HSE06+D3(BJ) run on tetraarsenic triselenide [#166], Te_Se (6-fold site), 1 in 21 (remark: doubtful: the k-points may have missed a band edge, or a crossing of bands) finished: computed occupied-unoccupied gap = 0.079 eV
DSH run on CoCs3H6 [#225], neutral V_Cs (6-fold site), 30-atom cell finished: computed occupied-unoccupied gap = 3.737 eV, cell spin magnetic moment = 1 μB, largest on-site spin moment = 1.753 μB
DD-r²SCANH run on post-perovskite magnesium metagermanate, Ir_Mg, 1 in 6 finished: computed occupied-unoccupied gap = 2.642 eV, cell spin magnetic moment = 1 μB, largest on-site spin moment = 0.778 μB
r²SCAN+D3(BJ) run on chalcopyrite CdSiAs2 [I-42d], Pb substituting for Cd, 1 in 8 finished: computed occupied-unoccupied gap = 0.000 eV
BLYP run on Sn3Zr2S5Se5 [#1], Cl_S (site 1 of 5), 1 in 10 finished: computed occupied-unoccupied gap = 0.000 eV
GGA-PBEsol run on Ag2HgSiSe2Te2 [C2], neutral Ag interstitial, 32-atom cell finished: computed occupied-unoccupied gap = 0.000 eV
HSE run on Ga6P3As2Sb [#6], neutral V_Ga (site 3 of 6), 24-atom cell finished: computed occupied-unoccupied gap = 0.000 eV
MS0 run on HgCd2Se2Te [#8] finished: computed occupied-unoccupied gap = 0.148 eV